Simulation summary

## monoclinic HfO$_{2}$, Al at the Hf position complexed with a Li interstitial defect (Al$_{\mathrm{Hf}}$–Li$_{\mathrm{i}}$), charge +1, spin 1/2, about C1 symmetry, nucleus: Al with 5 O at 1.82 to 1.95 Å and 1 Li at 2.41 Å, part of the defect, 1.9 Å from the atom with the most spin
DD-PBE0 on HSE06 geometries results
quadrupole coupling constant C$_{Q}$(²⁷Al): 4.63 MHz
integrated spin magnetization in the atom's Voronoi volume: -0.005 electrons

## β-Si3N4(0001) with 6.0 NH2 and 6.0 NH per nm², band of the antisymmetric N-H stretch of weakly hydrogen-bonded NH2 bonded to Si (one mode per cell) at the reacting site after the step N-H* + Hf(NEtMe)4 → N-Hf(NEtMe)3* + HNEtMe, 1.5 nm² cell
rev-vdW-DF2 results
remark: not checked against measurements; the product may have lower forms
IR band intensity per simulation cell (electric field along the surface normal): 0.1 km/mol

## amorphous In-Ga-Zn oxide (In:Ga:Zn = 1:4:1), O atom (bonded to 2 Ga and 1 Zn; to 2 Ga without the defect; 3.93 Å from the defect) at an O vacancy with one H 2.5 Å away (charge +1; as H on metal; the missing O was bonded to 3 Ga; the metals nearest to the vacant site are Ga at 1.8 Å, Ga at 2.2 Å, Ga at 2.3 Å, Zn at 2.8 Å and Ga at 3.1 Å)
r²SCAN results
remark: such values missed their lab check; a learned potential made the glass
¹⁷O C_Q: -4.67 MHz
quadrupole asymmetry parameter η: 0.45

## SiO$_{2}$(0001) α-quartz surface bearing 9.7 geminal silanols/nm², reaction O-H* + SiH3(NiPr2) → O-SiH3* + HNiPr2 (first ligand exchange), surface cell area 1.44 nm²
ωB97M-V//r2SCAN+rVV10 with a CCSD(T) cluster correction results
remark: not checked against measurements
precursor-state adsorption energy before reaction (negative = bound): -0.66 eV
reaction energy from separated reactants to separated products: -0.64 eV
energy of reaction from isolated reactants to adsorbed products, before any product desorbs: -1.02 eV
energy required to desorb the gaseous product: 0.38 eV

## θ-Al$_{2}$O$_{3}$, Hf at the Al position complexed with Mg at the Al position (Hf$_{\mathrm{Al}}$–Mg$_{\mathrm{Al}}$), charge -1, spin 1/2, on the Al site with 6 O at a mean 1.93 Å and the Al site with 6 O at a mean 1.93 Å, about C1 symmetry, nucleus: Al with 4 O at 1.75 to 1.79 Å, 3.0 Å from the atom with the most spin
PBEsol on HSE06 geometries results
quadrupole coupling constant C$_{Q}$(²⁷Al): -5.14 MHz
integrated spin magnetization in the atom's Voronoi volume: 0.093 electrons

## tetragonal (P42/nmc) HfO2 with La on 3.12% of the cation sites and P on 3.12% of the cation sites, stress-free, one quasi-random Hf30LaPO64 cell
GGA-PBEsol results
remark: the same calculation in r2SCAN+rVV10 missed its lab check; the tetragonal cell is distorted, and is tetragonal only on average
energy above the polar orthorhombic phase (Pca2_1): -13.3 meV per formula unit

## clean (0001) surface of cobalt, band of the symmetric Co-O stretch of O bonded to three Co and Mo (mixed with the Mo-O stretch of O bonded to three Co and Mo; one mode per cell) at the reacting site after the step MoOCl4 → MoOCl3* + Cl*, 0.8 nm² supercell
rev-vdW-DF2 results
remark: not checked against measurements; the product may have lower forms
IR band intensity per simulation cell (electric field along the surface normal): 0.5 km/mol

## MoO2(acac)2 adsorbed on Mo(110) precovered with 9.1 CO per nm², 1.75 nm² cell, acac: acetylacetonate
r2SCAN+rVV10//rev-vdW-DF2 results
remark: the same calculation in rev-vdW-DF2 missed its lab check on clean surfaces
adsorption energy E$_{ads}$ (negative = bound): -4.39 eV

## Ni ad-cluster of 6 atoms on Ir(111), lowest-energy geometry found, no chemical reaction with the support
RPBE results
remark: the same calculation in r2SCAN+rVV10 missed its lab check
per-atom dissociation energy of the supported cluster into isolated adatoms: 0.29 eV
energy cost of splitting off one atom as an isolated adatom: 0.38 eV
E$_{form}$ per atom (vs. bulk metal): 0.33 eV
per-atom atomization energy of the supported cluster, to free atoms and the bare surface: 3.80 eV
energy to split into supported clusters of 4 and 2 atoms: 0.85 eV
energy to split into supported clusters of 3 and 3 atoms: 0.64 eV

## GaN, Cu at the Ga position (Cu$_{\mathrm{Ga}}$), uncharged, 2 unpaired electrons per defect, mean over crystal directions
PBEsol (partly with r2SCAN force constants) + T-matrix and Boltzmann transport results
remark: the same calculation in r2SCAN missed its lab check; leaves out scattering by the defect's spin or reorientation; rough, as its electronic state depends on the k-points; sensitive to a small gap between the defect's levels
κ$_{L}$ at 300 K with 1 × 10¹⁷ defects/cm³: 223 W/m·K
κ$_{lat}$(300 K) at a defect concentration of 1×10¹⁸ cm⁻³: 212 W/m·K
κ$_{L}$ at 300 K with 1 × 10¹⁹ defects/cm³: 163 W/m·K
phonon thermal conductivity at 300 K and a defect density of 1 × 10²⁰ cm⁻³: 73.3 W/m·K

## CdTe, Cl at the Te position complexed with a H interstitial defect (Cl$_{\mathrm{Te}}$–H$_{\mathrm{i}}$), charge 0, atom: Cd with 1 H at 1.87 Å, 3 Te at 2.84 to 2.97 Å and 1 Cl at 3.50 Å, 1.9 Å from the defect
r²SCAN results
ground-state q$_{Bader}$(Cd): 0.68 e
shift in the QTAIM atomic charge of Cd from its value in the defect-free crystal: 0.08 e

## amorphous SnO2, reaction Sn-O + H2O → Sn-OH + H-O of one molecule with one Sn-O bond, mean over 3 typical bonds
r2SCAN+rVV10 results
remark: this method missed its lab check on reaction energies; a learned potential made the glass; the search is unsure in glasses with a metal; many such bonds gave no path; at some sites the attacked bond doesn't fully break; at some sites it includes a lasting rearrangement of the glass
energy change on reaction, starting from the free gas and the gas-free glass (negative when favoured): 0.68 eV

## gaseous Zr(O)H, name: hydridooxozirconium
CCSD(T)//ωB97X-D3(BJ) results
remark: spin-contaminated
electron affinity E(optimized neutral) − E(optimized anion): 1.38 eV

## ZrO$_{2}$ (Pca2₁) doped with Ti at 12.5% of the cation sublattice, (001) film, -2% epitaxial strain, one Zr$_{28}$Ti$_{4}$O$_{64}$ SQS supercell
r2SCAN+rVV10 results
mean q$_{B}$(Zr): 2.69 e

## loss of one Br atom from adsorbed SiBrI to the surface, forming SiI* and Br*, on Si-terminated Mo$_{5}$Si$_{3}$(110)
rev-vdW-DF2 results
Br-Si bond length in the transition state (breaking bond): 2.74 angstrom
ν‡ (magnitude of the imaginary frequency, fixed slab): 95 cm⁻¹
net atomic Bader charges summed over the adsorbate in the transition state: -0.42 e
E$_{ZPE}$(TS) − E$_{ZPE}$(IS): -0.01 eV

## diffusion of the interstitial H along the coincidence interface of B20 CoSi(001) with Ti-terminated TiN(111), matched at 6:15 surface cells, rotated by 0°, TiN strained by 1.5% and -2.4%
GGA-PBEsol results
remark: the same calculation in r2SCAN missed its lab check; an idealized interface; not relaxed in its magnetic state; the interface was relaxed in a higher electronic state
segregation energy of the defect from the CoSi lattice interior (negative = trapped at the boundary): -1.05 eV

## a Si dangling bond (backed by two Si and one O) near the interface of HfSiO4 on Si(001), 0.7 Å into the Si from interface 1, the upper (001) face of Si against HfSiO4, total charge 0, reaction: Si-H + H′2 → Si-H′ + HH′
r2SCAN + harmonic transition-state theory results
remark: one path at one site in one model; the products have a lower arrangement; only H's modes are counted; no tunnelling; the same calculation in HSE06 missed its lab check
reverse H/D kinetic isotope effect at 125 °C: 2.5
reverse H/D kinetic isotope effect at 400 °C: 2.1

## Ge(111) with a full layer of F, one on each top Ge atom, etch step F(g) → F (on the site's own Ge), with none of the surface's bonds parted (the first reaction of F• near the Ge-Ge back bond of (*Ge)2GeF2; once the site has reacted with 1 F2), surface unit cell of 1.25 nm²
r2SCAN+rVV10 results
remark: not checked against measurements; an adsorbed atom starts beneath the surface; its electronic state is in doubt
reaction energy referenced to the separated reactants: -3.10 eV

## monoclinic O$_{2}$Zr (space group P2$_{1}$/c, no. 14), Mo at the Zr position (Mo$_{\mathrm{Zr}}$), charge +1, spin 1/2, about C1 symmetry, nucleus: O with 1 Mo at 2.09 Å and 3 Zr at 2.19 to 2.34 Å, 2.09 Å from the atom with the most spin
r2SCAN on HSE06 geometries results
remark: in a test radical the isotropic part was over 25% off the all-electron value
¹⁷O Fermi contact term: -3.52 MHz
¹⁷O anisotropic HFCC A$_{aniso}$ (A∥ = A$_{iso}$ + 2A_aniso): -5.69 MHz

## H interstitial in amorphous InGaZnO$_{4}$, S5 (168-atom structural model)
HISS + transition-state theory with r2SCAN prefactors results
remark: a learned potential made the glass; the activation energy is too high, to judge by measurements
log10(D [cm²/s]) (q = +1, T = 100 °C): -17.4
log10(D [cm²/s]) (q = +1, T = 200 °C): -14.3

## Si(100)-(2×1) with Cl-saturated dimers (1 Cl on each dimer Si), one impact of a neutral 50 eV Xe atom, vertical incidence, aimed 0.1 Å from the highest Si, line passing 0.75 Å from an Cl at z = +1.9 Å and 0.10 Å from an Si at z = 0 (z up from the top), slab 0 K
r2SCAN+rVV10 on r2SCAN geometries results
remark: not checked against measurements; a longer run might end differently; not converged with the k-mesh; one trajectory, not a mean
energy of the relaxed post-impact slab and all outgoing species at rest, relative to the initial slab plus the isolated projectile: 7.88 eV

## amorphous ternary oxide containing gallium and zinc in a mole ratio of 1 to 1, Zn atom (bonded to 4 O; 3.57 Å from the defect) at interstitial H (charge +1; as a hydroxyl; nearest metals Ga at 2.4 Å, Zn at 2.6 Å, Ga at 3.2 Å, Zn at 3.4 Å and Zn at 3.6 Å)
LAK on r2SCAN geometries results
remark: such values missed their lab check; a learned potential made the glass; includes a lasting rearrangement of the glass
⁶⁷Zn NQCC (C_Q): 22.0 MHz

## wurtzite BeO, O vacancy defect (Vac$_{\mathrm{O}}$), M$_{tot}$ = 0 μ_B at q = -2, M$_{tot}$ = 1 μ_B at q = -3
HSE06 results
remark: a lower electronic state was found; one charge is never the lowest (negative U); such energies were too low in their lab check
vertical optical transition energy for electron ionization at q = -3: 2.89 eV
E$_{em}$ for hole capture at q = -3 (vertical, if radiative): 6.67 eV

## beta-Ga$_{2}$O$_{3}$, Si at the Ga position complexed with Ti at the Ga position (Si$_{\mathrm{Ga}}$–Ti$_{\mathrm{Ga}}$), charge +1, spin 1/2, on the Ga site with 4 O at a mean 1.84 Å and the Ga site with 6 O at a mean 2.00 Å, about Cs symmetry, nucleus: Ga with 4 O at 1.83 to 1.87 Å, 3.46 Å from the atom with the most spin, mean of 2 alike
HSE06 results
⁶⁹Ga quadrupole coupling constant: 14.2 MHz
η: 0.62
integrated spin magnetization in the atom's Voronoi volume: 0.000 electrons

## bixbyite In2O3 (space group Ia-3), Mg on In's site next to Zr on In's site, in its lowest form at each charge
HSE06 results
remark: the supercell may bias an open shell's anisotropy; not checked against measurements
thermodynamic transition level ε(+1/0) relative to the valence band maximum at a hydrostatic volumetric strain of -1.5%: 0.382 eV
thermodynamic transition level ε(+1/0) relative to the valence band maximum at a hydrostatic volumetric strain of +1.5%: 0.425 eV
E$_{v}$-referenced +1/0 charge-state transition energy at -2% biaxial strain in the (001) plane, most favourable orientation: 0.442 eV
E$_{v}$-referenced +1/0 charge-state transition energy at +2% biaxial strain in the (001) plane, most favourable orientation: 0.451 eV
CTL (+1/0) from the valence band edge at -1% strain, [110] uniaxial loading, most favourable orientation: 0.414 eV
CTL (+1/0) from the valence band edge at +1% strain, [110] uniaxial loading, most favourable orientation: 0.416 eV

## clean (111) surface of copper, B atom (in BCl2; bonded to 2 Cl, and to 3 Cu of the surface) of the adsorbed product of the step BCl3 → BCl2* + Cl*, coverage = 1.14/nm2
RPBE ΔSCF on r2SCAN+rVV10 geometries results
remark: not checked against measurements; the product may have lower forms
work-function-corrected B 1s binding energy shift vs. B with 3 bonded Cl neighbours in BCl$_{3}$ vapour (Φ of the adsorbate-free surface added): -4.81 eV

## ordered Hf$_{0.5}$Zr$_{0.5}$O$_{2}$ (space group Pc, no. 7), C at the O position complexed with Ta at the Hf position (C$_{\mathrm{O}}$–Ta$_{\mathrm{Hf}}$), polar orthorhombic phase, Hf and Zr in alternate (001) planes, charge -3, at a 4-fold site of O, C1 symmetry, atom: the defect's C, with 1 Ta, 2 Zr, 1 Hf and 1 O as neighbours
r²SCAN results
on-site IFC along the stiffest principal axis (rest of the lattice fixed): 28.9 eV/Å²
intermediate principal value of the onsite force-constant tensor Φ$_{ii}$ (all other atoms clamped): 19.8 eV/Å²
self-force constant along the softest principal axis with the rest of the lattice frozen: 17.4 eV/Å²

## Os (space group P63/mmc), free-standing 0.65 nm thick (0001) film, 3 atomic layers, with 7.7 N atoms/nm² adsorbed in an ordered layer on the top face, 300 K, current along [11-20]
RPBE on rescaled r2SCAN geometries results
remark: not checked against measurements
ballistic Landauer conductance per unit width at μ − E$_{F}$ = -0.2 eV: 8.52 G₀/nm
ballistic Landauer conductance per unit width at μ − E$_{F}$ = -0.1 eV: 9.32 G₀/nm
ballistic Landauer conductance per unit width at μ − E$_{F}$ = +0.1 eV: 9.42 G₀/nm
ballistic Landauer conductance per unit width at μ − E$_{F}$ = +0.2 eV: 8.94 G₀/nm

## R3m InGaZnO$_{4}$ with 11.1% of the Zn atoms replaced by Tl (1.4×10²¹ cm⁻³), crystal with separate Ga and Zn layers, neutral dopants in a periodic supercell, undoped r2SCAN lattice parameters, without SOC
r²SCAN results
remark: the same calculation in HSE06 missed its lab check
calculated host band gap change from the same number of free electrons alone (jellium countercharge, no dopant atoms): -0.002 eV
absorption-edge blueshift for the pristine host with as many added electrons and a uniform compensating background: 1.354 eV
Drude effective mass of the pure host with as many conduction electrons on a homogeneous positive background: 0.465 mₑ
bare plasma energy of the jellium-doped host at the same electron density: 2.01 eV

## hydroxylated wz-ZnO(0001) (5.6 μ-OH nm⁻²), intact adsorbed SiH4, coverage = 0.92/nm2
r2SCAN on r2SCAN+rVV10 geometries results
remark: the slab has an unscreened polarization field; at best metastable, as a reacted form is lower; a bond of the surface opens
E$_{vac}$(with adsorbate) − E$_{vac}$(without adsorbate): 1.00 eV

## wurtzite ZnO alloyed with Mn at 16.7% of the cation sites, no applied stress, one quasirandom Zn$_{40}$Mn$_{8}$O$_{48}$ supercell, single-domain homogeneous reversal by way of the h-BN-type structure
r2SCAN+rVV10 results
remark: an electronic state is unsure
cell volume per cation at the saddle point: 22.84 Å3
saddle-point c/a ratio: 1.293

## Ge(SiH$_{3}$)(OH)F-SiH$_{3}$ + H$_{2}$O$_{2}$ reaction in water (Ge–Si bond oxidation, cluster model of SiGe), stepwise oxidative pathway, 1 M etchant, 3 added explicit waters
LC-ωPBE-D3(BJ)/SMD//B3LYP-D4 results
remark: this method missed its lab check; no saddle was found, so a constrained structure stands in for it
Gibbs free energy of the first transition state (Si-O bond formation and 2 H transfers) relative to the separated reactants at 25 °C: 80.9 kJ mol⁻¹